Simulation summary

- non-crystalline In–Ga–Zn oxide with [In]:[Ga]:[Zn] = 3:1:1, O atom (neighbours In at 2.10 Å (which has 6 O), Zn at 2.11 Å (4 O), In at 2.12 Å (5 O), In at 2.23 Å (6 O)), non-defective cell, melt-quench realization 8, spectrum broadened by 1 eV, photon energies calibrated using the experimental ZnO peak: r2SCAN with a full core hole (remark: not checked against measurements; a learned potential made the glass) peak cross-section of the O K-edge absorption (1st of 3 peaks) 1.15 Mb, peak cross-section of the O K-edge absorption (2nd of 3 peaks) 0.79 Mb, peak cross-section of the O K-edge absorption (3rd of 3 peaks) 0.84 Mb
- OH on Rh(111) in the presence of preadsorbed Cp (1.9 × 10¹⁴ cm⁻²), periodic surface cell of 1.57 square nanometres: optB88-vdW//rev-vdW-DF2 (remark: the same calculation in rev-vdW-DF2 missed its lab check on clean surfaces) formation energy (against H2O(g) and H2(g)) -0.07 eV
- a bilayer of ZrSSe (Se-Zr-S from the bottom) on PtSe2 in AbC BaC stacking, sites lettered from the bottom, anions in capitals, strained to a common lattice: HSE06-D3(BJ) on r2SCAN+rVV10 geometries (remark: not checked against measurements) electrostatic potential step (vacuum above minus below) 36.7 mV
- short-circuited TiN(111)/ZrO2(001)/TiN(111) capacitor with a polar Pca2_1 film and Ti-terminated electrodes, 8 cation planes thick, rock-salt TiN strained to fit the film, abrupt single-domain model, polarization counted from cubic fluorite, with 1/2 N added for each outermost cation at its top interface, polarized away from the top interface, at the interface that the polarization points away from: r2SCAN+rVV10 (remark: not checked against measurements) areal density of contacts from the film's Zr to the electrode's Ti 23.8 per nm², shortest length of contacts from the film's Zr to the electrode's Ti 2.94 Å, mean length of contacts from the film's Zr to the electrode's Ti 3.42 Å
- homogeneous gas-phase protolytic reaction between ReCl5 and CH3OH producing Re(CH3O)Cl4 and HCl: transition-state theory with Eckart tunneling on r2SCAN-D4//ωB97X-D3(BJ) (remark: the same calculation in ωB97M-V missed its lab check on rates; strong spin-orbit coupling is left out) log10 of the rate constant in cm³ molecule⁻¹ s⁻¹ (100 °C, high-pressure limit) -11.9, log10 of the rate constant in cm³ molecule⁻¹ s⁻¹ (200 °C, high-pressure limit) -12.3, log10 of the rate constant in cm³ molecule⁻¹ s⁻¹ (300 °C, high-pressure limit) -12.6, log10 of the rate constant in cm³ molecule⁻¹ s⁻¹ (400 °C, high-pressure limit) -12.7
- an O vacancy with added 2 F near the interface of SiO2 on Si(001) (model 3), 0.3 Å into the Si from interface 1: TASK (remark: one site in one model; one charge is only metastable; the same calculation in HSE06 missed its lab check) transition level above valence band of Si (+2/+1) -0.54 eV
- ordinary-density a-SiO2 constructed with a bond-switching algorithm, reaction Si-O + HCl → Si-Cl + H-O of one molecule with one Si-O bond, site selected as typical, Si–O distance 1.61 Å, first shell of 4 O for the attacked Si and 2 Si for the leaving O, Si–O–Si = 146°: r2SCAN+rVV10 (remark: the glass is a bond-switching model) zero-point correction to the energy of the molecule beside the bond before it reacts (relative to the free gas and the empty glass) 0.09 eV
- ScAl7N8 (No. 8), platinum on the scandium site (PtSc), ordered alloy, elemental reference states for all atomic chemical potentials: rev-vdW-DF2 with HSE06 band edges (remark: not checked against measurements) formation energy with Fermi level in mid gap 7.53 eV, most stable charge with Fermi level in mid gap 0.00 e
- NiAl(110) (clean surface), F atom (bonded to 2 Al of the surface) of reacted SF4 (split into S (on Al and Ni), 2 × F (on Al and Ni) and 2 × F (on Al)), coverage 1.08 × 10¹⁴ cm⁻²: PBEsol ΔSCF on r2SCAN+rVV10 geometries (remark: not checked against measurements; other products may be lower) core-level F 1s binding-energy shift (relative to F bonded to S in gaseous SF4, a mean over 4 such atoms, after adding the adsorbate-free surface's work function) -4.06 eV
- Ti2AlC (P63/mmc), Bi migration by the vacancy mechanism, on Al's site, paired with a vacancy of Al: PBEsol on r2SCAN geometries (remark: the same calculation in r2SCAN missed its lab check; diffusion in real samples may be far faster) activation energy of diffusion with equilibrium vacancies (against bulk Al) 3.65 eV
- P42/nmc-phase ZrO2 whose cation sites are 6.25% La and whose anion sites are 3.12% Cl, stress-free, Zr30La2O62Cl2 SQS supercell, one configuration: r2SCAN meta-GGA (remark: the same calculation in r2SCAN+rVV10 missed its lab check; the tetragonal cell is distorted, and is tetragonal only on average) energy relative to the polar Pca21 phase 16.0 meV per formula unit
- vapor-phase ligand metathesis of ScBr3 with SiH2Cl2 giving ScHBr2 and SiHBrCl2: transition-state theory with Eckart tunneling on PBE0-D3(BJ)//ωB97X-D3(BJ) (remark: not checked against measurements; in ωB97M-V at 300 °C it's limited by the products' separation, so only an upper bound) log10 of the rate constant in cm³ molecule⁻¹ s⁻¹ (100 °C, high-pressure limit) -27.4, log10 of the rate constant in cm³ molecule⁻¹ s⁻¹ (200 °C, high-pressure limit) -23.3, log10 of the rate constant in cm³ molecule⁻¹ s⁻¹ (300 °C, high-pressure limit) -20.6, log10 of the rate constant in cm³ molecule⁻¹ s⁻¹ (400 °C, high-pressure limit) -18.7
- W(001)/o-Hf0.5Zr0.5O2/W(001) capacitor, Hf atom (bonded to 4 O at 2.08 to 2.29 Å and 2 W at 3.04 to 3.12 Å; 2.2 Å from the defect's centre; 2.4 Å into the orthorhombic Hf0.5Zr0.5O2 from the electrode's outer plane that the polarization points towards) at an O vacancy (2.0 Å into the orthorhombic Hf0.5Zr0.5O2 from the electrode's outer plane that the polarization points towards) in a stack: LAK ΔSCF on r2SCAN geometries (remark: atoms' shifts narrowly missed their lab check; one small model of the interface; a final state screened by an electron from the metal, up to 1 eV under the poorly screened one; the oxide's binding energies are probably too high) difference of the Hf 4f binding energy from that of gaseous HfF4 (the solid's counted from the Fermi level, and the gas's from the vacuum level) -9.38 eV
- adsorbed Al(CH2CHCH2)(N(CH3)2) on Ni2Al3(10-11) with Al termination: rev-vdW-DF2 shortest bond from adsorbate Al to surface Al 2.70 Å, shortest bond from adsorbate C to surface Al 2.04 Å, shortest bond from adsorbate N to surface Al 2.01 Å, longest C-C bond length within the adsorbate 1.55 Å, Al-C bond length within the adsorbate 1.97 Å, Al-N bond length within the adsorbate 1.99 Å
- amorphous oxide of In and Ga in the atomic ratio 1:2, Ga atom (bonded to 6 O; to 5 O without the defect; 3.01 Å from the defect) at an O vacancy holding one H (charge +1; as H on metal; the missing O was bonded to 1 In and 2 Ga; nearest metals Ga at 1.8 Å, Ga at 1.9 Å, In at 2.1 Å, Ga at 3.0 Å and Ga at 3.3 Å): LAK on r2SCAN geometries (remark: such values missed their lab check; a learned potential made the glass) quadrupole coupling C_Q of ⁷¹Ga 19.7 MHz
- LiNbO3-type LiTaO3, platinum on the lithium site (PtLi): DD-RSH-CAM distance from the Pt atom to its nearest neighbour, O (charge -1) 2.00 Å, displacement of the Pt atom from the lattice site (charge -1) 0.84 Å
- HfZrO4 (No. 7), hydrogen–scandium defect pair (H_{i}–Sc_{Hf}), polar orthorhombic phase, Hf and Zr in alternate (001) planes, charge +1, spin 1/2, about C1 symmetry, nucleus: O with 1 Sc at 2.15 Å, 1 Hf at 2.26 Å and 1 Zr at 2.28 Å, with the most spin: DD-PBE0 on HSE06 geometries isotropic ¹⁷O hyperfine coupling a -42.4 MHz, axial ¹⁷O hyperfine coupling b (A∥ = a + 2b) -118 MHz, quadrupole coupling eQVzz/h of ¹⁷O -13.3 MHz, net spin on the atom (in its Voronoi cell) 0.787 electrons
- the reaction CH3OH* → CH3O* + H* on Mo(110) precovered with 8.0 O per nm², 1.12 nm² cell: optB88-vdW//rev-vdW-DF2 (remark: the same calculation in rev-vdW-DF2 missed its lab check on clean surfaces' barriers; any barrier to entering the layer is left out) energy of the transition state relative to the gas-phase reactant -0.29 eV
- a shorted capacitor of wurtzite Ga0.67Sc0.33N (0001) between Si-ended NiSi2(111) electrodes, 8 cation planes thick, ordered alloy with zigzag chains of the rarer cation, fluorite-type NiSi2 strained to fit the film, abrupt single-domain model: RPBE on r2SCAN+rVV10 geometries (remark: the same calculation in r2SCAN+rVV10 missed its lab check; includes any change in the interface's bonding) change in the electron barrier on polarization switching (pointing away from the electrode minus toward it) 0.08 eV
- 4H-SiC, fluorine–magnesium defect pair (F_{i}–Mg_{Si}), at a hexagonal (h) Si lattice site, total spin moment 0 μB in the -1 charge state and 1 μB in the -2 charge state, a metastable rather than ground state in the -1 charge state: r2SCAN meta-GGA (remark: a lower electronic state was found; one charge is never the lowest (negative U); such values missed their lab check) relaxation energy (charge -1, from the geometry of charge -2) 1.10 eV
- interstitial H in the near-interface region of a pseudomorphic Al0.25Ga0.75As/GaAs(001) heterostructure, 2.8 Å into the Al0.25Ga0.75As from interface 1, bonded to 1 As + 1 Ga at charge +1, bonded to 1 Al at charge -1: HSE06 hybrid DFT (remark: one site in one model; a metastable level; this method missed its lab check; includes rebonding) mass-weighted displacement ΔQ between the charge states (0/-1) 8.7 amu^½ Å
- A-type La2O3, tin on the lanthanum site (SnLa), charge -2, spin 1/2, about C1 symmetry, nucleus: O with 5 La at 2.40 to 2.83 Å, 3.41 Å from the atom with the most spin: r2SCAN on HSE06 geometries (remark: this charge is never the stable one) quadrupole coupling eQVzz/h of ¹⁷O 1.26 MHz, net spin on the atom (in its Voronoi cell) 0.021 electrons
- monoclinic HfO2, zirconium–lanthanum defect pair (ZrHf–LaHf), charge 0, spin 1/2, about C1 symmetry, nucleus: Hf with 7 O at 2.00 to 2.29 Å, 2.1 Å from the atom with the most spin: HSE06 hybrid DFT net spin on the atom (in its Voronoi cell) -0.013 electrons, net s spin on the atom (in its PAW sphere) -0.001 electrons, net d spin on the atom (in its PAW sphere) -0.013 electrons
- amorphous oxide of In and Zn in the atomic ratio 1:2, O atom (bonded to 2 In and 1 Zn; 1.52 Å from the defect) at interstitial H (charge -1; as a hydroxyl; nearest metals Zn at 2.3 Å, Zn at 2.5 Å, In at 2.6 Å, In at 2.6 Å and In at 2.8 Å): r2SCAN meta-GGA (remark: such values missed their lab check; a learned potential made the glass; it may ionize in a larger cell; metals trap two of the electrons, and in HSE06 such forms are almost never as stable as charge +1; includes a lasting rearrangement of the glass) quadrupole coupling C_Q of ¹⁷O 3.09 MHz, field-gradient asymmetry η 0.66
- amorphous oxide of Ga and Zn in the atomic ratio 1:1, Ga atom (neighbours O at 1.80, 1.81, 1.87 and 1.94 Å; nearest metal Zn at 3.11 Å; 3.86 Å from the defect) at an O vacancy holding one H (charge 0; as H on metal; the missing O was bonded to 2 Ga and 2 Zn; nearest metals Ga at 1.7 Å, Ga at 1.9 Å, Zn at 2.2 Å, Zn at 2.4 Å and Zn at 3.5 Å): LAK on r2SCAN geometries (remark: not checked against measurements; a learned potential made the glass; the isotropic part lacks core polarization; this form is never the stable one in HSE06) isotropic ⁶⁹Ga hyperfine coupling 60.6 MHz, principal ⁶⁹Ga hyperfine value (smallest in size) 57.5 MHz, principal ⁶⁹Ga hyperfine value (middle in size) 57.8 MHz, principal ⁶⁹Ga hyperfine value (largest in size) 66.4 MHz
- cluster of 4 Al atoms on adsorbate-free Ge(100) in the p(2×2) buckled-dimer reconstruction, most stable cluster geometry obtained, surface reaction not included: rev-vdW-DF2 (remark: the same calculation in r2SCAN+rVV10 missed its lab check; the intact adatom is only metastable) binding energy per atom against isolated adatoms (positive if bound) 0.48 eV
- amorphous oxide of In and Ga in the atomic ratio 1:1, In atom (bonded to 6 O; 3.92 Å from the defect) at interstitial H (charge -1; as H on metal; nearest metals Ga at 1.5 Å, Ga at 1.7 Å, Ga at 2.9 Å, In at 3.0 Å and In at 3.3 Å): r2SCAN meta-GGA (remark: such values missed their lab check, which had only other elements; a learned potential made the glass; usually not the lowest form at this charge) quadrupole coupling C_Q of ¹¹⁵In 155 MHz, field-gradient asymmetry η 0.32
- zinc-blende GaP (F-43m), O on P's site next to a vacancy of Ga, charge 0, spin 1, about C3v symmetry, nucleus: O with 3 Ga at 1.99 Å, part of the defect, 4.25 Å from the atom with the most spin: r2SCAN on HSE06 geometries (remark: in a test radical the isotropic part was over 25% off the all-electron value) isotropic ¹⁷O hyperfine coupling a 0.64 MHz, axial ¹⁷O hyperfine coupling b (A∥ = a + 2b) 0.03 MHz
- one additional O atom incorporated in an amorphous Ni55W45 matrix, mean over configurations, highest saddle point along the easiest infinite (percolating) pathway: r2SCAN meta-GGA (remark: a learned potential made the glass) distance from O to the nearest host atom 1.90 Å, coordination number of O 5
- SiCl2SiCl3–Cl bond-breaking step Si2Cl6* → SiCl2SiCl3* + Cl* on Ni-terminated δ-Ni2Si(100) (b < a < c) with 13.4 Si nm⁻² preadsorbed, periodic surface cell of 1.05 square nanometres: harmonic transition-state theory on rev-vdW-DF2 (remark: this method missed its lab check on clean surfaces' barriers; the saddle is mainly another motion than the bond's breaking; may be too fast, as any rise to the separated fragments isn't counted) log10 of the forward rate constant in s⁻¹ (200 °C) 7.6, log10 of the forward rate constant in s⁻¹ (300 °C) 8.4, log10 of the forward rate constant in s⁻¹ (400 °C) 8.9, log10 of the reaction probability per collision from the gas (300 °C) -3.8
- polar o-HfO2 with 6.25% of the cations replaced by Gd and 1.56% of the O sites left vacant as compensation, epitaxially strained to the (001) plane of the polar phase at +1% biaxial strain, in its own lowest-energy orientation, single Hf30Gd2O63 SQS: r2SCAN+rVV10 mean Bader charge of Gd 2.20 e, mean Bader charge of Hf 2.73 e, mean Bader charge of O -1.37 e
- sublimation Y2(OtBu)2(C5H5)4(s) → Y2(OtBu)2(C5H5)4(g), molecular crystal, space group P21/c, Z = 2 in the primitive cell, hypothetical structure based on the Er analogue: rev-vdW-DF2 (remark: this method missed its lab check on differences between like compounds; probably too high, as the crystal has no thermal expansion or disorder; a very soft mode may overstate the entropy and pressure) sublimation entropy at 298 K and 1 bar 230 J/(mol K)